Calculations on AgMnScCl6 [P-31c, #163] with HSE06 yield a calculated bandgap of 4.10 eV.
With r2SCAN, we obtain for Y5Zr [Amm2, #38] a logarithmic volume derivative of the magnetic moment of 0.65 and an inverse volume compressibility of 46.3 GPa.